Calculated properties

Within rVV10, MnI2 [C2/m] (same cell size and shape as MnAt2) is found to have a directionally averaged hole effective mass (harmonic mean) of 0.737 m_e and a largest single-site spin moment (m_max) of 4.523 μ_B. When unstrained MnI2 (trigonal, P-3m1) is measured, the ordered moment is 4.6 μB (for Mn, 1.3 K).
Within r²SCAN, Sr3NiN2O [P4/mmm] (on the lattice of Ba3NiN2O) is found to have a largest single-site spin moment (m_max) of 1.112 μ_B.
Within N12, AlW2C [P6_3/mmc] is found to have a V/N of 13.0 Å3/atom.
Within PET-OMAD-S (machine-learned potential), Ni3In2Te2 [C2/m] (+1% biaxial strain in the (100) plane) is found to have a V/N of 19.1 Å3/atom.
Within r²SCAN, CoB [I4_1/amd] (biaxially strained by -0.5% in the (001) plane) is found to have a strain perpendicular to the (001) plane of 0.398 %.
Pd4MnSc5 [P4/mmm] (AFM, alternating (100) planes) was studied in HSE (remark: doubtful), where its largest single-site spin moment (m_max) equals 3.862 μ_B.
Within HSE, Ni2CoRuSi8 [R-3m] (-1% [1-100] uniaxial strain) is found to have a calculated E_gap of 0.00 eV.
Within MACE-MPA-0 (machine-learned potential), WFeP2 [P-6m2] is found to have an arithmetic mean of the Voigt and Reuss shear moduli of 110.7 GPa, a modulus of elasticity (Hill average) of 288.2 GPa, a highest zone-center phonon frequency of the computed cell of 402.1 cm-1, a total energy with respect to the P63/mmc-ordered phase of 13.35 meV per atom, a ν_VRH of 0.302 and a longitudinal sound velocity vl (polycrystalline) of 6.340 km/s.